B₂NiO₆Si (space group R3̄) was studied in r2SCAN+U, where its bulk modulus equals 207 GPa.

Within r²SCAN, Hf₃Li₂N₄ (space group R3̄m) is found to have a cell volume per atom of 10.6 A^3/atom.

PtS₄Se₄Sn₃ (space group P3̄m1) was studied in HSE06, where its theoretical smallest direct gap equals 1.53 eV.

Lu2Cu3Zn8Al6 (space group R-3m) was studied in r²SCAN, where its room-temperature resistivity equals 14.6 μΩ·cm.

Within r²SCAN, scheelite-type LuO₄V is found to have a total magnetic moment per atom of 0.00 μ_B/atom.

Co₂Se₃Sn₃ (space group R3̄) was studied in r²SCAN, where its bulk modulus equals 90 GPa.

Within r2SCAN+rVV10, for the best-conducting or the mean polarisation, PbLuMn2Te8 (space group Amm2) is found to have a first plasmon energy Ep (best-conducting or mean polarisation) of 1.93 eV.

Within r2SCAN+rVV10, GeKSb (space group Pnma) is found to have a density ρ of 3.68 g/cc, a decomposition energy (negative if stable) of 110 meV/atom and an energy of cohesion of 2.86 eV atom⁻¹.

delafossite CuInO2 (space group R-3m) (temperature: 300, grain: 50) was studied in Boltzmann equation in PET-MAD, on a structure that the potential relaxed and DFT didn't, where its κC/(κP + κC) at 300 K (phonon BTE, ML potential) equals 0.65 %, its 4-phonon scattering normalised by total scattering for heat-transporting modes at 300 K (phonon Boltzmann equation, MLFF) equals 8.8 %, its MLIP-BTE mean free path Λ50 at 50% thermal conductivity accumulation at 300 K equals 64.7 nm, its lattice contribution to the a-axis thermal conductivity at 300 K (MLFF + BTE) equals 14.55 W m⁻¹ K⁻¹, its BTE-calculated LTC along the b axis at 300 K using a machine-learning force field (MLFF) equals 14.55 W m⁻¹ K⁻¹ and its κph ∥ c (300 K, BTE, ML potential) equals 24.34 W m⁻¹ K⁻¹.

Within r2SCAN+U, InMoO3 (space group R3c) (temperature: 300) is found to have a r2SCAN+U BTE 4ph share of heat-carrying phonon scattering at T = 300 K of 4.0 % and a Λ50 (r2SCAN+U phonon BTE, 300 K) of 134.1 nm.

Within r²SCAN, RbMn4O8 (space group C2/m) is found to have an E_form of -2.05 eV atom⁻¹.

CuHgO₂ (space group I4₁/a) (temperature: 300) was studied in Boltzmann equation in PET-OMat, on a structure that the potential relaxed and DFT didn't, where its average κL at 300 K (MLIP, BTE) equals 3.88 W m⁻¹ K⁻¹, its largest eigenvalue of the κl tensor at 300 K (MLIP + BTE) equals 4.11 W m⁻¹ K⁻¹, its Boltzmann-transport lattice thermal conductivity κl along the poorest-conducting direction at 300 K from a machine-learned force field equals 3.43 W m⁻¹ K⁻¹, its anisotropy factor κ_lat(max)/κ_lat(min) at T = 300 K from the BTE with MLIP force constants equals 1.20, its κL,avg (300 K, isotopically pure, BTE, MLIP) equals 3.92 W m⁻¹ K⁻¹ and its average fractional linewidth Γ/ω at T = 300 K from the phonon BTE with an ML potential equals 2.00 %.

Within r²SCAN, Al₂Ge₃Li₃ (space group P6₃/mcm) is found to have an intermediate-to-maximum principal plasma frequency ratio of 0.46, a total solar absorptance of a smooth, flat surface of 35 %, a T_vis (daylight, 10 nm thick film) of 18 %, a localized surface plasmon resonance quality factor −ε1/ε2 at 532 nm of 0.22, a reflectivity at 532 nm of 63 % and a ΔR between polarizations at 532 nm of 20 points.

Within r²SCAN, CaMgO₄Sn (space group P2₁/c) is found to have a density ρ of 5.12 g/cc, a decomposition energy (negative if stable) of 27 meV/atom and an energy of cohesion of 5.24 eV atom⁻¹.

Within r²SCAN, BaCdPF (space group P4/nmm) is found to have a total magnetic moment per atom of 0.00 μ_B/atom.

Be₂GeLa₂O₇ (space group P4̄2₁m) (temperature: 300) was studied in r²SCAN, where its largest eigenvalue of κ_lat (r2SCAN, phonon BTE, T = 300 K) equals 7.31 W m⁻¹ K⁻¹, its lattice contribution to the thermal conductivity at 300 K (directional average, single isotope per element, r2SCAN + BTE) equals 7.03 W m⁻¹ K⁻¹, its Γ_4ph/Γ_total of heat-carrying phonons at 300 K (r2SCAN, BTE) equals 4.7 %, its phonon MFP at 50% of cumulative κL at 300 K from the Boltzmann transport equation with r2SCAN equals 88.5 nm, its phononic thermal conductivity κph parallel to the crystallographic a axis at 300 K from the BTE at the r2SCAN level equals 6.86 W m⁻¹ K⁻¹ and its κ_lat,b (300 K, BTE, r2SCAN) equals 6.86 W m⁻¹ K⁻¹.

As₂Cu₂Ge₃Te₂ (space group Pc) was studied in r2SCAN+rVV10, from the Fermi surface, where its ⟨ħω_p⟩ equals 3.48 eV.

Within r2SCANh, Co₃O₈Ti (space group P2₁/c) (remark: the magnetic order is undecided) is found to have a maximum atomic magnetic moment μ_max of 0.63 Bohr magnetons, a μ0M of 0.33 T and a min(E_non-FM) − EFM of 1 meV per magnetic atom.

Ba₂O₈Sn₃ (space group C2/m) was studied in r²SCAN, where its total magnetic moment per atom equals 0.00 μ_B/atom.

Within r2SCAN+rVV10, LiSb₂Se₄ (space group Fd3̄m) is found to have a total magnetic moment per atom of 0.00 μ_B/atom.

Within r²SCAN, Al₃NiPrZn (space group P6̄m2) (remark: 4f moments left out) is found to have a total magnetic moment per atom of 0.00 μ_B/atom.

a (101̄)-oriented F₂Mo₃O₆ surface (space group P2/m) was studied in r²SCAN, where its E_vac − EF equals 5.18 eV.

BaSm2PdO5 (space group P4/mbm) was studied in r²SCAN, where its bulk modulus equals 140 GPa.

Au₄Sb₃ (space group R3̄m) was studied in rev-vdW-DF2, where its E_form equals -0.01 eV atom⁻¹.